First-principles data

When BaNiZnF6 (space group P312) is calculated with PBEsol+DMFT, the computed E<sub>g</sub> is 7.29 eV.